DFT results

Sc₄YGd₃O₁₂ in Pm by r²SCAN => volume 12.4 Å³/atom
V2CrMn in P4/mmm by SOGGA => density of states within about 0.4 eV of the Fermi level 0.655 states/eV per atom
CuRh₃ in R3̄m, (112̄0)-oriented surface, slab thickness = 5.3 Å by LDA => density of states within about 0.2 eV of the Fermi level 1.909 states/eV per atom
α-MoNiO₄, Nb-for-Mo substitution (site 2 of 2), 12.5% Nb doping by PBEsol => net spin moment of the cell 15 μB, largest spin moment on one atom 1.519 μB
ordered Ga₀.₄Al₀.₆ in R3̄m, neutral vacant Al site (next to 9 Al and 3 Ga), aluminum-rich, 65 atoms/cell by HSE06 (remark: doubtful: it includes the strain energy of another functional's geometry) => formation energy 0.37 eV
TiRh5 in Cmmm, (100) surface, 7.6 Å film by WC => density of states within about 0.2 eV of the Fermi level 1.355 states/eV per atom
Ni₃Co in Imm2, (100)-oriented surface, slab thickness = 3.7 Å by HSE06 (remark: doubtful: the run may have ended in a false, metastable or unconverged electronic or spin state) => work function 4.21 eV
ordered PtNiGe₀.₅Si₀.₅ in P4mm, neutral vacant Si site, supercell of 24 atoms by TM => density of states within about 0.4 eV of the Fermi level 0.474 states/eV per atom
Al₂Cu₂PtPd₃ in Fmm2 by r²SCAN => volume 13.6 Å³/atom
AlGa₅N₆ in Pmm2, neutral vacant Ga site (site 2 of 3), 48-atom supercell, referenced to the pure elements by SevenNet-l3i5+D3(BJ) (machine-learned potential) => formation energy 7.28 eV
Ga₄Co₃Mn in P4/mmm, (110)-oriented surface, slab thickness = 5.9 Å by PBEsol+DMFT => largest lasting moment of a d shell in the paramagnet 3.197 μB, largest instantaneous moment of a d shell 3.418 μB
ordered CuIn₀.₅Al₀.₅Te₂ in I4̄, Hg-for-In substitution, 1/5 substitution by WC => calculated widest gap near the Fermi level 0.466 eV, calculated gap between filled and empty levels 0.000 eV
ordered Hf₀.₅Zr₀.₅TaSi, (100) film, thickness ~8 Å, Mo replacing the outermost Ta atoms by r²SCAN => density of states within about 0.2 eV of the Fermi level 0.644 states/eV per atom, spin polarisation near the Fermi level -0.54 %, largest spin moment on one atom 0.276 μB
BiAgSr in P6₃mc, (112̄0)-oriented surface, slab thickness = 7.3 Å by r²SCAN => ionization potential 3.88 eV
delafossite AlCuO₂ in R3̄m by PBEsol0 => calculated widest gap near the Fermi level 4.266 eV, calculated gap between filled and empty levels 4.266 eV
InPt₅ in C2/m, neutral vacant In site, indium-rich, 36 atoms/cell by PBEsol => formation energy 2.69 eV
CsHO in Pnma, (100)-oriented surface, slab thickness = 6.6 Å by r²SCAN+rVV10 => surface energy 0.34 J/m2
ordered SnS₀.₅Se₀.₅ in R3m, neutral antisite S on the Se sublattice, supercell of 28 atoms by HSE03 => calculated widest gap near the Fermi level 0.510 eV, calculated gap between filled and empty levels 0.510 eV
AlNi₂Si₃ in C222₁ by PBEsol => density of states within about 0.4 eV of the Fermi level 0.206 states/eV per atom
ordered SrMg₀.₅Zn₀.₅ in Fm3̄m, (110)-oriented surface, slab thickness = 8.4 Å by HSE06 => work function 2.85 eV
Ir₈Mo in I4/mmm, (100)-oriented surface, slab thickness = 4.1 Å by r²SCAN => surface energy 3.11 J/m2
Sn₄SbP₂ in R3̄m, (101̄1)-oriented surface, slab thickness = 10.5 Å by TASK => work function 4.43 eV
In₃VMg₂S₈ in R3̄m, neutral vacant S site (next to 2 In, 1 Mg and 1 V), supercell of 28 atoms by PBEsol => density of states within about 0.4 eV of the Fermi level 0.240 states/eV per atom, spin polarisation near the Fermi level 74.99 %, net spin moment of the cell 5.644 μB, largest spin moment on one atom 2.169 μB
La₂OSe₂ in Cmcm by HSE06 => calculated band gap 1.34 eV